Computed values

[r2SCAN meta-GGA] As₂K₂Pt in C2/c: a-axis length = 6.437 Å, unit cell dimension b = 14.29 Å, c-axis length = 6.126 Å
[r2SCAN meta-GGA] BaZnO2 in Cmcm: a-axis length = 3.478 Å, unit cell dimension b = 11.98 Å, c-axis length = 5.946 Å
[r2SCAN meta-GGA] AlNb₂Ta in P4/mmm, Mo substituting for Ta, 1 in every 8 substituted: a-axis length = 3.385 Å, c-axis length = 6.057 Å, doped-site bond distance d_avg, averaged over the 14 nearest neighbours = 3.013 Å, atomic volume change ΔΩ/Ω_0 = -0.418 %
[r2SCAN meta-GGA] ordered Hf₀.₂₅Ti₀.₇₅Ge₀.₅Si₁.₅ in C2, Sb substituting for Ge (10-fold site), 1 in every 6 substituted: a-axis length = 4.940 Å, unit cell dimension b = 8.482 Å, c-axis length = 8.690 Å, doped-site bond distance d_avg, averaged over the 10 nearest neighbours = 2.805 Å, atomic volume change ΔΩ/Ω_0 = 1.412 %